With HSE06, we obtain for a Cr substitutional on Zr (Cr_Zr) in m-zirconia (spin-polarized, total moment 0 μB at charge state +2 and 1 μB at charge state +1) (remark: the same atoms are lower as another defect; the spin is unsure; a lower electronic state was found; the host also self-traps holes; such barriers missed their lab check, and real ones can be far lower) a hole capture barrier Eb (classical, CCD, initial charge state q = +1) of 0.13 eV and an activation barrier for capture of a hole at charge +1, Marcus model of 0.11 eV.
Calculations on the reaction MoH2Cp2* → MoH2(Cp)* + (Cp)* on Mo(110) precovered with 1.1 (Cp) per nm² (A = 1.75 nm²) with RPBE//rev-vdW-DF2 (remark: it may split as it lands; the barrier may be far too high, as the path may not begin at the reactant's lowest pose) yield an activation energy from the adsorbed reactant of 0.29 eV.
With ωB97M-V//ωB97X-D3(BJ), we obtain for gaseous SbCl3(PH3) (name: trichloro(phosphine)antimony) a Sb 5p character of the excess-electron orbital in the fragmented anion of 76 %, a Cl 3p character of the excess-electron orbital in the fragmented anion of 21 % and an RMS radius of the excess-electron orbital in the fragmented anion of 2.0 Å.
With optB88-vdW//rev-vdW-DF2, we obtain for the reaction CH3C(O)NCH2* + O* → CH3C(O)NCH* + OH* on Co(0001) (remark: the same calculation in rev-vdW-DF2 missed its lab check) an activation barrier with respect to the separately adsorbed reactants of 1.20 eV.
With HSE06 ΔSCF on r²SCAN+rVV10 geometries, we obtain for a surface O atom (bonded to H, and to C of the adsorbate; 1.3 Å above the adsorbate-free surface's top heavy atom) beside reacted CO (turned into CHO2 (with OH from the slab, on In and Zn)) on amorphous InGaZnO4 with a surface OH density of 6.9 nm⁻² (0.86 nm⁻² coverage) (remark: its lab check passed, but had no case like this; one small patch, and a learned potential made the glass; the surface is metastable, as it has a lower form; other products may be lower) an EB(O 1s) (adsorbate-free surface E_vac = 0, calibrated to one experimental line) of 539.10 eV and an oxygen 1s core-electron binding energy shift (ΔCEBE) from the same level in the substrate of 4.57 eV.
Calculations on an In atom (bonded to 6 O; 3.98 Å from the defect) at interstitial H (charge -1; as H on metal; nearest metals Zn at 1.6 Å, In at 2.0 Å, In at 3.3 Å, Ga at 3.4 Å and In at 3.6 Å) in amorphous oxide with a metal composition of In:Ga:Zn = 2:2:1 with r2SCAN (remark: such values missed their lab check, which had only other elements; a learned potential made the glass; usually not the lowest form at this charge; includes a lasting rearrangement of the glass; the sign means little, as η is near 1) yield a nuclear quadrupole interaction constant C_Q(¹¹⁵In) of 149 MHz and a quadrupolar asymmetry of 0.95.
With r2SCAN, we obtain for an O atom (bonded to 3 In and 1 Zn; to 3 In without the defect; 3.63 Å from the defect) at an O vacancy holding one H (charge +1; as H on metal; the missing O was bonded to 2 In, 1 Ga and 1 Zn; nearest metals Ga at 2.0 Å, In at 2.3 Å, In at 2.5 Å, Zn at 2.5 Å and In at 3.4 Å) in amorphous In-Ga-Zn oxide (In:Ga:Zn = 5:1:3) (remark: such values missed their lab check; a learned potential made the glass; the sign means little, as η is near 1) a ¹⁷O quadrupolar coupling constant C_Q of 2.34 MHz and a quadrupolar asymmetry of 0.98.
Calculations on the band of the bend of OH bonded to two Al (mixed with the rock of CH3 bonded to Si; the lower in wavenumber of 2 such; 2 modes per cell) at the reacting site after the step O-H* + SiMe2(NMe2)2 → O-SiMe2(NMe2)* + HNMe2 on hydroxylated alpha-Al2O3 (0001) carrying 15.3 × 10¹⁴ bridging OH/cm² (simulation cell of 1.4 nm²) with rev-vdW-DF2 (remark: such values missed their lab check in r2SCAN+rVV10; the product may have lower forms; less sure, as it couples to atoms that were held) yield a harmonic band position averaged over modes with intensities as weights of 826 cm-1.
Calculations on a Cu substitutional on Hf (Cu_Hf) in ordered Hf0.5Zr0.5O2 (space group Pc) (M_tot = 3 μ_B at q = +2, M_tot = 4 μ_B at q = +1, metastable state at q = +1) with DD-r²SCAN (remark: the same atoms are lower as another defect; one charge is never the lowest (negative U); the host also self-traps holes; such barriers missed their lab check, and real ones can be far lower) yield a hole capture barrier Eb (classical, CCD, initial charge state q = +1) of 0.00 eV and an activation barrier for capture of a hole at charge +1, Marcus model of 0.00 eV.
With r²SCAN + harmonic transition-state theory, we obtain for a Si dangling bond (backed by two Ge and one O) near the interface of HfO2/SiO2 on Si0.75Ge0.25(001) strained to Si (0.4 Å into the Si0.75Ge0.25 from interface 4, the lower (001) face of Si0.75Ge0.25 against SiO2, total charge 0, reaction: Si-H → H in one of that atom's back bonds) (remark: one path at one site in one model; only H's modes are counted; no tunnelling; the same calculation in HSE06 missed its lab check) a forward H/D kinetic isotope effect at 125 °C of 1.8, a forward H/D kinetic isotope effect at 400 °C of 1.6, a deuterium kinetic isotope effect (kH/kD) for the backward reaction at 125 °C of 1.4 and a deuterium kinetic isotope effect (kH/kD) for the backward reaction at 400 °C of 1.4.
With r2SCAN, we obtain for interstitial Cu in OH-containing a-SiO2 at one OH group per six Si (0 charge state, average over supercells) (remark: the glass is a bond-switching model) a QTAIM charge of Cu at the transition state of migration of 0.71 e, a total magnetic moment at the transition state of migration of 1 μB, a NN distance of Cu (migration transition state, TS) of 1.49 Å and a strain energy of the glass at the transition state of migration of 5.07 eV.
With r2SCAN, we obtain for an extra Al atom in amorphous TeO2 (charge +1, Fermi level at mid-gap, mean over cells' lowest sites) (remark: not checked against measurements; a learned potential made the glass) a solution energy with respect to elemental bulk Al of -4.92 eV and an E_sol (ref. free Al atom) of -8.51 eV.